tetragonal Ru$_{2}$NiGe$_{2}$ [I4mm] by r2SCAN → formation energy -0.09 eV/atom
monoclinic Lu$_{2}$AlNbO$_{7}$ [Cm] by r2SCAN → formation energy -3.48 eV/atom
cubic RuCuZn$_{2}$ [Fm-3m] by LDA (remark: doubtful: it includes the strain energy of another functional's geometry) → formation energy -0.08 eV/atom
monoclinic SnGeSeTe [P2$_{1}$/m] by r2SCAN+rVV10 (remark: doubtful: it includes the strain energy of another functional's geometry) → formation energy -0.19 eV/atom
tetragonal NbCr$_{6}$Mo [P4/mmm] by SevenNet-l3i5 (machine-learned potential) → formation energy 0.00 eV/atom
rhombohedral Cd$_{2}$BO$_{3}$F [R-3c] by optB88-vdW (remark: doubtful: it includes the strain energy of another functional's geometry) → formation energy -1.87 eV/atom
Mg6Co2Ag [P-3m1] by LDA (remark: doubtful: it includes the strain energy of another functional's geometry) → formation energy 0.14 eV/atom
orthorhombic BaPd$_{2}$Zn$_{5}$ [Immm] by WC (remark: doubtful: it includes the strain energy of another functional's geometry) → formation energy -0.31 eV/atom
tetragonal Ca$_{3}$Hf$_{2}$S$_{7}$ [I4/mmm] by LAK (remark: doubtful: it includes the strain energy of another functional's geometry) → formation energy -1.88 eV/atom
rhombohedral Pb$_{3}$SnHgS$_{5}$ [R3m] by r2SCAN → formation energy -0.49 eV/atom
Ru6Al [R-3] by r2SCAN → formation energy 0.21 eV/atom
hexagonal AsSeBr [P6$_{3}$mc] by RPA@r2SCAN → formation energy -0.31 eV/atom
orthorhombic Li$_{2}$SiSe$_{2}$S [Cmc2$_{1}$] by PBEsol+D3(BJ) (remark: doubtful: it includes the strain energy of another functional's geometry) → formation energy -0.93 eV/atom
cubic Cr$_{2}$Os [Fd-3m] by r2SCAN → formation energy 0.18 eV/atom
tetragonal CrNi$_{8}$ [I4/mmm] by PBEsol → formation energy -0.01 eV/atom
tetragonal Zr$_{4}$Ti$_{4}$Ag$_{3}$Au [I4mm] by PBEsol → formation energy -0.16 eV/atom
C20H8I2Mn2O8S2 [P-1] by r2SCAN+rVV10 → formation energy -0.36 eV/atom
tetragonal NaLuNi$_{2}$F$_{8}$ [I422] by PBE+U → formation energy -3.11 eV/atom
monoclinic TiSnPtTe$_{6}$ [Cm] by rev-vdW-DF2 → formation energy -0.34 eV/atom
monoclinic Li$_{6}$H$_{2}$ClF$_{3}$ [Cm] by r2SCAN+D3(BJ) → formation energy -2.03 eV/atom
tetragonal CrPdNi$_{6}$ [P4/mmm] by PBEsol → formation energy 0.01 eV/atom
tetragonal TiSeS [P-4m2] by SevenNet-l3i5 (machine-learned potential) → formation energy -1.19 eV/atom
trigonal Sn$_{3}$S$_{2}$Se$_{4}$ [P-3m1], P-3m1 ordering, 33% unlike pairs by r2SCAN+D3(BJ) → formation energy -0.48 eV/atom
full-Heusler MnRu$_{2}$Sb by r2SCAN → formation energy -0.24 eV/atom